When Ti impurity in hexagonal zirconium diboride (space group P6/mmm) (element-rich limits at μi = μi(pure element) or where a vacancy formation energy reaches zero, other compounds neglected) is calculated with PBEsol on r2SCAN geometries (remark: the same calculation in r2SCAN missed its lab check; may not be converged with the cell's size; this route is in doubt), the equilibrium activation energy of diffusion by Zr vacancies, from its most stable site (Zr-rich) is 11.63 eV and the equilibrium activation energy of diffusion by Zr vacancies, from its most stable site (B-rich) is 8.39 eV.